compound; case; theory; remark; contact hyperfine parameter for O-17 [MHz]; smallest-magnitude principal value of the ¹⁷O hyperfine tensor [MHz]; principal ¹⁷O hyperfine coupling constant of intermediate magnitude [MHz]; largest-magnitude principal component of the oxygen-17 hyperfine interaction [MHz]
a-InGaZnO4 (cooling rate 270 K/ps); "O atom (neighbours Ga at 1.87 Å (which has 4 O), Ga at 1.88 Å (4 O), Zn at 2.01 Å (3 O); 2.83 Å from the defect) at an O vacancy (charge +1; the missing O was bonded to 1 In and 3 Zn; nearest metals In at 1.6 Å, Zn at 1.9 Å, Zn at 2.3 Å, Zn at 2.4 Å and Ga at 3.6 Å)"; r²SCAN; "not checked against measurements; a learned potential made the glass; this form is never the stable one in HSE06"; -39.7; -27.2; -27.2; -64.8